Q: What does PBEsol+D3(BJ) give for a mercury-for-gallium substitution in AgGaAl5 (P4/mmm) (1 out of 4)?
A: The electronic density of states near the Fermi level (within about 0.4 eV) is 0.393 states/eV per atom.

Task: estimate the DFT-HSE06 result for a rhenium-for-titanium substitution in CaTi2O4 (Cmcm) (1 out of 12).
Answer: electronic density of states near the Fermi level (within about 0.4 eV) 0.122 states/eV per atom

Task: estimate the DFT-HSE06 result for a neutral vacant yttrium site in Y2Ni4AuAs3 (P-4m2) (supercell of 30 atoms).
Answer: electronic density of states near the Fermi level (within about 0.4 eV) 0.409 states/eV per atom

Task: estimate the DFT-PBEsol result for KLaTa2O6 (Fm-3m).
Answer: electronic density of states near the Fermi level (within about 0.4 eV) 0.297 states/eV per atom

Task: estimate the MS0 result for neutral antisite ruthenium on the zirconium sublattice (site 3 of 3) in Zr5Ru6Al (Immm) (supercell of 24 atoms).
Answer: electronic density of states near the Fermi level (within about 0.4 eV) 0.394 states/eV per atom

Task: estimate the DFT-HSE06 result for Sc4SbTeS2 (P2/m).
Answer: electronic density of states near the Fermi level (within about 0.4 eV) 0.353 states/eV per atom, G_Hill 55.32 GPa, E_Hill 136.7 GPa, ω_max(Γ) of the simulation cell 339.9 1/cm, Poisson's ratio νH in the Hill approximation 0.236 and speed of sound (longitudinal, polycrystalline) 5.726 km/s

Task: estimate the HISS result for Sb substituting for Ge in GaGe2Bi (I-42d) (1 in 16).
Answer: electronic density of states near the Fermi level (within about 0.4 eV) 0.163 states/eV per atom

Q: What does AM05 give for an arsenic-for-silicon substitution in Y2PtSi3 (P6/mmm) (1 out of 12)?
A: The electronic density of states near the Fermi level (within about 0.4 eV) is 0.332 states/eV per atom.

Q: What does DFT-r2SCAN give for a chlorine-for-oxygen substitution in Zr3O (R-3c) (1 out of 8)?
A: The electronic density of states near the Fermi level (within about 0.4 eV) is 0.579 states/eV per atom.

Q: What does DFT-PBEsol give for HgSbAs (P3m1) (remark: doubtful)?
A: The electronic density of states near the Fermi level (within about 0.4 eV) is 0.317 states/eV per atom.

Q: What does DFT-PBEsol give for Ti substituting for Zr in ZrNbRu2 (P4/mmm) (1 in 8)?
A: The electronic density of states near the Fermi level (within about 0.4 eV) is 0.965 states/eV per atom.

Q: What does TASK give for a cadmium-for-aluminum substitution (site 4 of 7) in Ti4ZnAl11 (P4mm) (4.55% Cd substitution)?
A: The electronic density of states near the Fermi level (within about 0.4 eV) is 0.341 states/eV per atom.

Q: What does r2SCAN+rVV10 give for a neutral vacant nickel site (next to 7 Cu, 1 Ni and 4 Pt) in Pt4Ni3Cu9 (Amm2) (supercell of 32 atoms)?
A: The electronic density of states near the Fermi level (within about 0.4 eV) is 0.594 states/eV per atom, the spin polarization near EF is -32.74 %, the cell spin magnetic moment is 5.334 μ_B and the largest local magnetic moment (spin contribution) is 0.890 μ_B.

Task: estimate the DFT-PBEsol result for Hf4GaGeB2 (Amm2).
Answer: electronic density of states near the Fermi level (within about 0.4 eV) 0.590 states/eV per atom

Task: estimate the DFT-PBEsol result for neutral antisite rhodium on the magnesium sublattice in MgRh2PdB (P4/mmm) (supercell of 30 atoms).
Answer: electronic density of states near the Fermi level (within about 0.4 eV) 0.775 states/eV per atom

Q: What does MVS give for a zirconium-for-lanthanum substitution (8-fold site) in SrMg4La5 (P4/mmm) (1 out of 20)?
A: The electronic density of states near the Fermi level (within about 0.4 eV) is 1.005 states/eV per atom.

Task: estimate the HISS result for Ca2InGaN2 (P4mm).
Answer: electronic density of states near the Fermi level (within about 0.4 eV) 0.078 states/eV per atom

Q: What does r2SCAN+D3(BJ) give for Ti3S4Se2 (P3m1)?
A: The electronic density of states near the Fermi level (within about 0.4 eV) is 0.226 states/eV per atom.

Q: What does r2SCAN+D3(BJ)-ATM+SOC give for neutral antisite lanthanum on the platinum sublattice (site 4 of 4) in CaLa3Pt8 (R3m) (supercell of 48 atoms)?
A: The electronic density of states near the Fermi level (within about 0.4 eV) is 0.490 states/eV per atom.

Q: What does DFT-HSE06 give for a molybdenum-for-tantalum substitution in Ti3TaRu2 (P4/mmm) (1 out of 4)?
A: The electronic density of states near the Fermi level (within about 0.4 eV) is 0.493 states/eV per atom.

Q: What does DFT-r2SCAN give for a neutral vacant titanium site (next to 8 Cu and 4 Ti) in Ti3AgCu4 (Pmm2) (supercell of 32 atoms)?
A: The electronic density of states near the Fermi level (within about 0.4 eV) is 0.802 states/eV per atom.

Task: estimate the r2SCAN+SOC result for a neutral vacant molybdenum site (site 5 of 7) in Nb3Mo13 (Amm2) (supercell of 32 atoms).
Answer: electronic density of states near the Fermi level (within about 0.4 eV) 0.592 states/eV per atom

Task: estimate the DFT (LDA) result for YbRu2Ge2 (I4/mmm).
Answer: electronic density of states near the Fermi level (within about 0.4 eV) 0.550 states/eV per atom

Task: estimate the TM result for SnSi4C (Cm).
Answer: electronic density of states near the Fermi level (within about 0.4 eV) 0.132 states/eV per atom

Task: estimate the DFT-HSE06 result for neutral antisite vanadium on the tungsten sublattice in VWCr2 (P4/mmm) (supercell of 32 atoms).
Answer: electronic density of states near the Fermi level (within about 0.4 eV) 0.518 states/eV per atom

Task: estimate the DFT (LDA) result for Be12Nb (I4/mmm).
Answer: electronic density of states near the Fermi level (within about 0.4 eV) 0.197 states/eV per atom

Q: What does DFT-PBEsol give for Nb6Mo5Ge (Immm)?
A: The electronic density of states near the Fermi level (within about 0.4 eV) is 0.627 states/eV per atom, the G_Hill is 78.81 GPa, the E_Hill is 211.3 GPa, the Poisson's ratio νH in the Hill approximation is 0.340, the speed of sound (longitudinal, polycrystalline) is 5.878 km/s and the transverse wave speed cT in a polycrystalline solid is 2.891 km/s.

Q: What does DFT-r2SCAN give for a germanium-for-aluminum substitution (next to 12 Sc) in Sc5Al3 (C2/m) (1 out of 12)?
A: The electronic density of states near the Fermi level (within about 0.4 eV) is 0.935 states/eV per atom.

Q: What does OFR2 give for Hf2BiSb5 (Cm)?
A: The electronic density of states near the Fermi level (within about 0.4 eV) is 0.431 states/eV per atom.

Task: estimate the AM05 result for Ni2B (I4/mcm).
Answer: electronic density of states near the Fermi level (within about 0.4 eV) 0.654 states/eV per atom

Q: What does DFT-r2SCAN give for a nitrogen-for-oxygen substitution in Ba3MgO (Pm-3m) (1 out of 8)?
A: The electronic density of states near the Fermi level (within about 0.4 eV) is 0.859 states/eV per atom.

Q: What does rev-vdW-DF2 give for a platinum-for-palladium substitution in SrPdIn (Pnma) (1 out of 8)?
A: The electronic density of states near the Fermi level (within about 0.4 eV) is 0.529 states/eV per atom.